Calculated properties

PBEsol on HSE06 geometries predicts that a boron-on-nitrogen antisite (B(N)) in boron nitride in F-43m (charge 0, spin 1, about Cs symmetry, nucleus: B with 3 N at 1.53 to 1.57 Å and 1 B at 1.66 Å, 1.66 Å from the atom with the most spin) (remark: the ground state is unsure) has an isotropic ¹¹B hyperfine coupling a of 22.5 MHz, an axial ¹¹B hyperfine coupling b (A∥ = a + 2b) of 7.57 MHz, a quadrupole coupling eQVzz/h of ¹¹B of -1.08 MHz and a net spin on the atom (in its Voronoi cell) of 0.136 electrons.